[ωB97M(2)//PBE0-D3(BJ)] gas-phase reaction C6H6 → cyclo[CCCHCHCHCH] + H2 (remark: not checked against measurements): molar enthalpy of reaction at 298 K = 395.3 kJ/mol
[ωB97M-V//PBE0-D3(BJ)] the gas-phase reaction TaCl4(NHiPr) → TaCl4(NH2) + propene (remark: not checked against measurements): reaction enthalpy change, ΔH_rxn (298 K) = 74.3 kJ/mol, Gibbs free energy of reaction at 298 K and 1 bar = 24 kJ/mol, Gibbs free energy of reaction at 500 K and 1 bar = -12 kJ/mol, Gibbs free energy of reaction at 700 K and 1 bar = -49 kJ/mol
[PBE0-D3(BJ)//ωB97X-D3(BJ)] gas-phase ligand-exchange reaction MoCl5 + SiH2I2 → MoCl4I + SiH2ClI (remark: not checked against measurements): enthalpy change from reactants to products at 298 K = -24.0 kJ/mol
[r2SCAN-D4//PBE0-D3(BJ)] gas-phase reaction BH3 + NH3 → BH2(NH2) + H2 (remark: not checked against measurements): reaction enthalpy change, ΔH_rxn (298 K) = -145.2 kJ/mol
[PW6B95-D3(BJ)//ωB97X-D3(BJ)] protolytic elimination of HCl from WCl6 + HCOOH to form W(HCOO)Cl5 in the gas phase (remark: the same calculation in ωB97M-V missed its lab check on transition metals' reaction enthalpies): enthalpy change from reactants to products at 298 K = 13.7 kJ/mol
[r2SCAN-D4//ωB97X-D3(BJ)] the gas-phase abstraction Ru(CH2CHCHCH2)(PhEt) + H → Ru(cyclo[C(CH2CH2)CHCHCHCHCH])(CH2CHCHCH2) + H2, PhEt: ethylbenzene (remark: the same calculation in ωB97M-V missed its lab check on transition metals' reaction enthalpies): enthalpy change from reactants to products at 298 K = -26.7 kJ/mol
[PBE0-D3(BJ)] gas-phase reaction Fe(iPr-amd)3 + H2O → Fe(OH)(iPr-amd)2 + HiPr-amd, iPr-amd: N,N'-diisopropylacetamidinato (remark: not checked against measurements; a ground state's spin is unsure): reaction enthalpy change, ΔH_rxn (298 K) = 4.0 kJ/mol, entropy of reaction at 298 K and 1 bar = 92 J/(mol K)
[PBE0-D3(BJ)//ωB97X-D3(BJ)] gas-phase conversion of AlH(CH3)2 to Al(SiH3)(CH3)2 via silylation by Si2H6 with release of SiH4 (remark: not checked against measurements): enthalpy change from reactants to products at 298 K = -3.5 kJ/mol